formula & symmetry & system & method & remark & result \\
\hline
Co8Ge & I4/mmm & - & PET-OMat-S (machine-learned potential) & without LO-TO splitting & ω_max(Γ) 259 cm^-1 \\
MnSi & P213 & on the lattice of WSi & MACE-MPA-0 (machine-learned potential) & - & bulk modulus 28 GPa \\
C4H20Cl6Ir2O6 & P-1 & +1.5% uniaxial strain along [100] & r²SCAN+D3(BJ) & - & volume per atom 11.0 Å^3/atom \\
CsCl-type InTe & - & - & DFT (PBEsol) & - & DOS within ~0.2 eV of E_F 0.654 states/eV per atom; average Fermi velocity 7.630 10⁵ m/s \\
YCuGeS3 & P2_1/m, #11 & - & hybrid DFT (HSE06) & - & volume per atom 21.2 Å^3/atom \\
Co2WSi2 & I4/mmm, #139 & - & PET-OMat-S (machine-learned potential) & - & elastic constant C44 71.85 GPa; polycrystalline Poisson's ratio ν (Hill average) 0.330; polycrystalline longitudinal elastic wave velocity v_l 5.873 km s⁻¹; speed of sound (shear waves, polycrystal) 2.961 km s⁻¹; Debye temperature from elastic wave velocities 427.2 K \\
HfMnIr2Co2Ga2 & P-4m2, #115 & - & DFT (r2SCAN) & - & total magnetic moment per atom 0.65 μB/atom \\
K2Ti4O9 & C2/m, #12 & -1.2% uniaxial strain along [010] & DFT (r2SCAN) & doubtful: the k-points may have missed a band edge, or a crossing of bands & average electron effective mass 2.42 mₑ \\
Ti2FeAuCo2Al2 & P-4m2 & - & DFT (PBEsol) & not the ground state & mass per unit volume 8.300 g cm⁻³; mean nearest-neighbor separation 2.525 Å; length of lattice vector a 4.022 Å; c lattice constant 6.435 Å; average Au-site bond length (8 nearest neighbors) 2.659 Å \\
MgCdO2 & P4/mmm, #123 & - & vdW-DF2 & - & G_Hill 61.29 GPa; modulus of elasticity (Hill average) 158.0 GPa; elastic constant C11 218.5 GPa; elastic constant C12 64.59 GPa; elastic constant C13 92.63 GPa \\
C4H10Cl2N6O4Zn & P2_1/c, #14 & - & hybrid DFT (HSE06) & - & calculated VBM–CBM gap 6.17 eV \\
Pt5Se6Te4 & P-3m1 & -0.75% uniaxial strain along [1-100] & r²SCAN+D3(BJ) & - & DOS within ~0.4 eV of E_F 0.334 states/eV per atom; strain energy 0.419 meV/atom; σ_uniaxial (tensile > 0) -0.838 GPa \\